First-principles data

With PBEsol, we obtain for K<sub>2</sub>MgZrSeS<sub>3</sub> (Pm) a Hill-averaged shear modulus G<sub>H</sub> of 28.14 GPa, an E<sub>VRH</sub> of 70.46 GPa, a maximum zone-centre vibrational frequency of the computational cell of 314.2 1/cm, an excess enthalpy over a mechanical mixture of P2/m K<sub>2</sub>MgZrS<sub>4</sub> and P2/m K<sub>2</sub>MgZrSe<sub>4</sub> of 1.385 meV/atom, a polycrystalline Poisson's ratio ν (Hill average) of 0.252 and a polycrystalline longitudinal elastic wave velocity v<sub>l</sub> of 5.080 km s⁻¹.

Calculations on Sc substituting for Nb (6-fold site) in Nb3Si2 (P4/mbm) (1 in 18) with vdW-DF2 yield a mean density of states in a window of roughly ±0.4 eV centred on E<sub>F</sub> of 0.567 states/eV per atom.